Computed values

According to SevenNet-l3i5 (machine-learned potential), the neutral Ni vacancy (V_Ni) in trigonal Ti2CoNi2Si4 (P-3m1, #164) (36-atom supercell, referenced to the pure elements) has a formation energy of 1.6 eV.
According to HSE, the neutral O vacancy (V_O) (site 2 of 4) in monoclinic Mg6CdZnO8 (C2/m, #12) (32-atom supercell, referenced to the pure elements) has a formation energy of 4.7 eV.
According to rVV10, a neutral S antisite on the Pt site (S_Pt) (site 2 of 2) in triclinic HfSnPt2S8 (P1, #1) (24-atom supercell, referenced to the pure elements) has a formation energy of 2.5 eV.
According to r²SCAN, a neutral Co antisite on the Ni site (Co_Ni) (site 1 of 4) in monoclinic Co3Ni4Al7 (Pm, #6) (28-atom supercell, referenced to the pure elements) (remark: doubtful: the cells may be in different spin or electronic states, so their differences needn't come from the stated change) has a formation energy of -0.3 eV.
According to r2SCAN+rVV10, a neutral Mg vacancy in MgCoF5 (C2/c) (28-atom cell, from the pure elements) (remark: not the ground state) has a formation energy of 11.1 eV.
According to TM, a neutral Pt vacancy (next to 11 Pt and 1 Te) in Pt8Te (I4/mmm) (27-atom cell, Pt-rich) (remark: doubtful: it includes the strain energy of another functional's geometry) has a formation energy of 1.3 eV.
According to GGA-PBEsol, a neutral Mg antisite on the Si site (Mg_Si) in hexagonal Mg3Y3CuSi2 (P-62m, #189) (27-atom supercell, referenced to the pure elements) has a formation energy of 2.5 eV.
According to HSE06+D3(BJ), a neutral Ga vacancy (site 1 of 2) in In3GaSe4 (P1) (32-atom cell, from the pure elements) (remark: doubtful: it includes the strain energy of another functional's geometry) has a formation energy of 3.1 eV.
At the r²SCAN level, a neutral native P interstitial (P_i) in hexagonal Na3Ca3AlP4 (P6_3mc, #186) (44-atom supercell, referenced to the pure elements) shows a formation energy of 1.2 eV.
At the HSE level, a neutral W vacancy (site 1 of 2) in TaW2CrN4 (P1) (32-atom cell, from the pure elements) (remark: doubtful: it includes the strain energy of another functional's geometry) shows a formation energy of 1.2 eV.
According to OFR2, a neutral Cd-on-Te antisite (site 3 of 3) in CdHgSTe (P3m1) (36-atom cell, from the pure elements) (remark: doubtful: it includes the strain energy of another functional's geometry) has a formation energy of 2.2 eV.
At the r²SCAN level, a neutral Pd vacancy in Pd2Au8Al (P-1) (33-atom cell, from the pure elements) shows a formation energy of 0.9 eV.
At the r2SCAN+rVV10 level, a neutral Te antisite on the Mo site (Te_Mo) (site 3 of 3) in monoclinic TaMo3Se4Te4 (Cm, #8) (24-atom supercell, referenced to the pure elements) shows a formation energy of 3.5 eV.
According to GGA-PBEsol, the neutral Ga vacancy (V_Ga) (site 3 of 3) in tetragonal Y2Ir3CoGa4 (P-4m2, #115) (30-atom supercell, referenced to the pure elements) has a formation energy of 1.6 eV.
According to r2SCAN+SOC, a neutral Si antisite on the Sn site (Si_Sn) in hexagonal Nb4C2SiSn (P-6m2, #187) (32-atom supercell, referenced to the pure elements) has a formation energy of 0.0 eV.
According to HSE, a neutral K vacancy (site 2 of 2) in CsRbK2Cl4 (P2/m) (32-atom cell, from the pure elements) (remark: doubtful: it includes the strain energy of another functional's geometry) has a formation energy of 6.1 eV.
At the HSE level, a neutral Co antisite on the Ru site (Co_Ru) (8-fold site) in rhombohedral Ru2CoNi2Al3 (R3m, #160) (32-atom supercell, referenced to the pure elements) (remark: doubtful: it includes the strain energy of another functional's geometry) shows a formation energy of 0.0 eV.
According to TM, the neutral Zn vacancy (V_Zn) in orthorhombic CdHgZn2Se4 (Pmm2, #25) (32-atom supercell, referenced to the pure elements) (remark: doubtful: it includes the strain energy of another functional's geometry) has a formation energy of 2.9 eV.
According to rev-vdW-DF2, a neutral As-on-Ga antisite (site 6 of 6) in Ga6PAs4Sb (Cm) (36-atom cell, from the pure elements) (remark: doubtful: it includes the strain energy of another functional's geometry) has a formation energy of 1.9 eV.
At the PET-OMat-S (machine-learned potential) level, the neutral Ti vacancy (V_Ti) in orthorhombic Ti4MoSi3 (Cmmm, #65) (32-atom supercell, referenced to the pure elements) shows a formation energy of 1.6 eV.
According to GGA-PBEsol, the neutral La vacancy (V_La) in tetragonal LaPt2ZnSi (P4/nmm, #129) (30-atom supercell, referenced to the pure elements) has a formation energy of 4.1 eV.
According to SevenNet-0 (machine-learned potential), a neutral Ge-on-Si antisite (next to 4 Sn) in Sn2Ge5Si5 (P-4m2) (48-atom cell, from the pure elements) has a formation energy of -0.2 eV.
According to MACE-MPA-0 (machine-learned potential), the neutral Ni vacancy (V_Ni) (7-fold site) in hexagonal ZrNi3Ge2 (P6_3/mmc, #194) (36-atom supercell, referenced to the pure elements) has a formation energy of 0.9 eV.
According to r2SCAN+SOC, the neutral Si vacancy (V_Si) in cubic PtGaSi (F-43m, #216) (48-atom supercell, referenced to the pure elements) (remark: doubtful: it includes the strain energy of another functional's geometry) has a formation energy of 1.1 eV.